Crystal & Case & Theory & Remark & Mean energy of the majority-spin Ge p level in the conduction band (above the valence band edge) [eV] & Bottom of the majority-spin Ge p level in the conduction band (above the valence band edge) [eV] & Top of the majority-spin Ge p level in the conduction band (above the valence band edge) [eV] & Filling of the majority-spin Ge p level in the conduction band [%] & Share on Ge of the majority-spin Ge p level in the conduction band [%] \\
\hline
AlN:Ge (P63mc, [Ge] = 1.3×10²¹ cm⁻³, 2.78% of Al sites) & periodic array of neutral dopants, at the undoped r2SCAN lattice, no spin-orbit coupling & HSE06 on r2SCAN geometries & not checked against measurements & 6.60 & 6.59 & 6.64 & 0.0 & 29 \\